Calculated properties

Crystal; Case; Functional; Energy to create a vacancy of the most electronegative constituent (RPA-corrected) [eV]
perovskite SrGeO3; neutral O-site vacancy (V_O); r2SCAN with the RPA's correction; 3.75